DFT results

| Crystal | System | Functional | Remark | Result |
|---|---|---|---|---|
| a free-standing (011) film of 12 cation layers cut from non-polar orthorhombic (Pbcn) ZrO2 | indexed on a 5.0 × 5.6 × 5.2 Å cell, bare | PBEsol on r²SCAN+rVV10 geometries | not checked against measurements; the Pbcn crystal isn't quite a minimum; the film left that phase as it relaxed, and what it became depends on the search | surface excess energy per unit area relative to the parent crystal, averaged over both sides 1.272 J/m^2; energy measured from that of the bulk P21/c monoclinic structure 413.7 meV per cation; magnitude of the vacuum-level offset between the two faces 0.01 eV |
| a-SiO2 (4.1 OH/nm²) | Mo atom (in C8H18MoN2; bonded to 2 N, and to 2 O of the surface) of the adsorbed product of the step O-H* + O-Mo(NtBu)2(NMe2)* → (O)2Mo(NtBu)2* + HNMe2 (earlier: Mo(NtBu)2(NMe2)2 binds at O-H and loses NMe2 as HNMe2), coverage 0.69 per nm² | r²SCAN+rVV10 | one small patch, and a learned potential made the glass; the surface is metastable, as it has a lower form; the product may have lower forms | min. Mo-N bond distance 1.72 Å; distance from Mo to its farthest bonded N neighbor 1.74 Å; shortest Mo–O bond length to the surface 1.97 Å; largest Mo(adsorbate)–O(surface) bond distance 1.98 Å; z coordinate relative to the highest non-hydrogen atom of the slab without adsorbate 0.0 Å |
| α-GaN | nitrogen self-interstitial, charge +1, spin 1, about Cs symmetry | r²SCAN on HSE06 geometries | - | integrated spin density summed over all Ga sites 0.16 electrons; integrated spin density summed over all N sites 1.84 electrons |
| polar orthorhombic (Pca21) Hf0.5Zr0.5O2 with In on 3.12% of the cation sites and Ta on 3.12% of the cation sites | stress-free, one quasi-random Hf15Zr15InTaO64 cell, uniform polarization reversal with the polar and spacer layers swapping roles | HSE06 on r²SCAN+rVV10 geometries | another path to the same state is lower | computed E_g (at the transition state) 5.79 eV |